Computed values

crystal, space group, case, method, result
Cs3Eu2F9, P-3m1, -, DFT-HSE06, calculated band-gap energy 5.0 eV
Ba1 In1 O6 Re1, "P-6c2, hexagonal", temperature: 300, "PET-OMAD, anharmonic (SCPH), on a structure that the potential relaxed and DFT didn't", "lowest static phonon frequency in the supercell at 300 K (SCPH, machine-learned potential) 13 1/cm; lowest cell-doubling ω_static (SCPH, 300 K, MLIP) 13 1/cm; degree of anharmonicity at 300 K with zero-point vibrations included (SCPH, ML potential) 0.28; vibrational free energy at 300 K from SCPH with a machine-learned potential 21.9 meV per atom; lowest temperature of dynamical stability from SCPH with an MLIP 0.0 K; anharmonicity measure σ^A at 300 K without zero-point motion (SCPH, machine-learned potential) 0.27"
Ga2 Sc3, "I4/mmm, tetragonal", -, DFT-r2SCAN, formation energy per atom -0.5 eV/atom
Cr2 H5 Mn3, "I4/mmm, tetragonal", -, DFT-r2SCAN, E_compound − E_competing phases 32 meV per atom; DOS at the Fermi level 0.33 per eV per atom